With ωB97M-V//r2SCAN+rVV10, we obtain for the reaction AlBr3* → Al vacancy + AlBr3(g) at a top Al atom (originally bonded to 5 F) on AlF3 in the amorphous phase (1.39 nm² supercell) (remark: not checked against measurements; a state may be metastable; one site of one small amorphous model) an etch product desorption energy of 2.95 eV. With HSE06-D3(BJ)//r2SCAN+rVV10, we obtain for the reaction Al(hfac)3* → Al vacancy + Al(hfac)3(g) at a top Al atom (originally bonded to 2 O and 2 F) on am-Al2O3 with 7.2 F per nm² of surface (1.11 nm² supercell) (remark: not checked against measurements; a state may be metastable; crowded by its periodic images; one patch of a glass that a learned potential made; the surface is metastable, as it has a lower form) an etch product desorption energy of 1.24 eV.